Simulation summary

intermetallic Ta3Au [P4/mmm] by HSE06 (remark: doubtful: it includes the strain energy of another functional's geometry) => energy of formation -0.04 eV/atom
delta′-Ti2N by r²SCAN => density of states within about 0.4 eV of the Fermi level 0.460 states/eV per atom
intermetallic Nb2Pd [I4/mcm] by LDA => density of states within about 0.4 eV of the Fermi level 1.013 states/eV per atom
Mg2Y3Al [P-3m1] by r²SCAN => energy of formation -0.26 eV/atom
Ag4 Pb2 S3 Se3 [Cm], periodic 2/2 multilayer by MACE-MPA-0 (machine-learned potential) => volume 27.7 Å³/atom
intermetallic TaNi [Pmma] by WC => density of states within about 0.4 eV of the Fermi level 0.967 states/eV per atom
Sn2MoWO8 (tin molybdenum tungsten oxide) [Imm2], periodic 1/1 multilayer by revTPSS => density of states within about 0.4 eV of the Fermi level 0.326 states/eV per atom, spin polarisation near the Fermi level 22.86 %, largest spin moment on one atom 2.179 μB
intermetallic Fe4Pt6CoNi [P4/mmm], periodic 1/1 multilayer by HSE06 (remark: doubtful: it includes the strain energy of another functional's geometry) => energy of formation -0.48 eV/atom
BaAgSb (barium silver antimonide) [P6_3/mmc] by PET-MAD-S 1.6 (machine-learned potential) => energy of formation -0.94 eV/atom
TiNb2Mo3 [Cmmm] by PET-OMat-S (machine-learned potential) => energy of formation -0.08 eV/atom
intermetallic CoCu3 [I4/mmm] by r²SCAN => lattice constant a 3.610 Å, lattice constant c 7.076 Å, density 8.987 g/cm³, mean distance to the nearest neighbour 2.527 Å, mean distance from Cu to its 12 nearest neighbours 2.536 Å
YTaIr2Sb2 (yttrium tantalum iridium antimonide) [Pmn2_1] by PET-MAD-S 1.6 (machine-learned potential) => volume 21.6 Å³/atom